Q: What does dielectric-dependent r2SCAN hybrid on r2SCAN geometries give for Mg_Si at a 60-degree perfect dislocation in Si (Fd3̄m, no. 227) (Burgers vector 1/2⟨110⟩, line along ⟨110⟩, glide plane (111), core structure: glide set, with a 5/7 ring and its core atoms paired along the line, one defect per 15.4 Å of line) (remark: the same calculation in r2SCAN missed its lab check)?
A: The binding energy to the dislocation (positive if they attract, Fermi level at mid-gap, charge 0 at the core and -1 in the bulk) is 1.74 eV.

Q: What does DFT (r2SCAN) give for Na interstitial at the C-core 90° Shockley partial dislocation in C1 Si1 (F4̄3m, no. 216) (Burgers vector 1/6⟨112⟩, line along ⟨110⟩, glide plane (111), core structure: glide set, with the double-period reconstruction, one defect per 12.3 Å of line) (remark: this method missed its lab check in Si)?
A: The binding energy to the dislocation (positive if they attract, Fermi level 0.52 eV above the valence band) is 3.35 eV and the binding energy to the dislocation (positive if they attract, Fermi level 1.72 eV above the valence band) is 3.51 eV.